Simulation summary

## amorphous In-Ga-Zn-O (In:Ga:Zn = 1:2:1), In atom (bonded to 6 O at 2.10 to 2.41 Å), pristine structure from quench run 5
HSE06 on r2SCAN geometries results
remark: such values missed their lab check, which had only other elements; a learned potential made the glass
quadrupole coupling C_Q of ¹¹⁵In: -249 MHz

## nitrogen on the oxygen site with added hydrogen near the interface of a-HfO₂ on a-In₃GaZn₂O₈, at a depth of 2.6 Å in amorphous In₃GaZn₂O₈ from interface 1
HISS results
remark: one site in one model; a metastable level in HSE06; the passivant doesn't stay bonded at the defect; the same calculation in HSE06 missed its lab check
transition level above valence band of amorphous In3GaZn2O8 (+1/0): 1.35 eV

## TiN(001)/a-Ta₂O₅/TiN(001) MIM structure with 5.2 added oxygen atoms per nm², N atom (bonded to 6 Ti at 2.08 to 2.30 Å; 2.9 Å from the defect's centre; 2.1 Å into the electrode from the electrode's outer plane) at an N vacancy (in the electrode's outer plane) in a stack
r2SCAN ΔSCF results
remark: atoms' shifts narrowly missed their lab check; one small model of the interface
core-level N 1s binding-energy shift (relative to the same atom without the defect): 0.22 eV

## α-cristobalite SiO₂(101) surface with 4.9 single silanol groups per nm², band of the Si-O stretch of O bonded to Hf and Si (mixed with the Hf-O stretch of O bonded to Hf and Si; one mode per cell) at the reacting site after the step O-H* + HfCl4 → O-HfCl3* + HCl, 1.6 nm² surface cell
DFT-PBEsol results
remark: not checked against measurements; the product may have lower forms; rough, from few k-points
infrared intensity (per cell, summed over both in-plane directions): 240 km/mol